DFT results

HfPd₂NiSi₄ (space group No. 6) / PET-OMat-S (machine-learned potential) / B_0 135 GPa